Simulation summary

1. tetragonal Mn2B: DFT (r2SCAN) spin moment of B 0.00 μB